KNb8O14 (No. 55); r2SCAN; density 5.88 g/cm³; energy above competing phases -13 meV/atom; cohesive energy 6.67 eV/atom; states at Fermi level 0.14 per eV per atom
Ti2GeSi2Te (No. 99), (001) face; r2SCAN; surface energy 0.37 J/m²